| Formula | Symmetry | Theory | Average volume per atom [Å³ per atom] |
|---|---|---|---|
| LaCo3Ge2 | No. 191 | r2SCAN meta-GGA | 15.2 |
| ordered CdBr0.75Cl1.25 | No. 164 | HSEsol | 28.0 |
| Cs3PtI | No. 221 | r²SCAN+rVV10 | 52.8 |
| CoRhIn2 | No. 123 | DFT (PBE) | 16.2 |